excess bromine atom in a-MoN, in one cell, at the most stable site, with nearby atoms Mo 2.51, Mo 2.52, Mo 2.60, N 2.64, Mo 2.67, N 2.72 Å away by DFT (r2SCAN) (remark: a most stable site has a host atom moved to another place, and a lower one may have been missed; a learned potential made the glass) -> frequency of the lowest of three localized Br vibrations with the host held fixed 162 cm⁻¹, Br local vibrational mode (LVM) frequency (middle of three, fixed host) 214 cm⁻¹, Br vibrational frequency (frozen host, highest of three modes) 242 cm⁻¹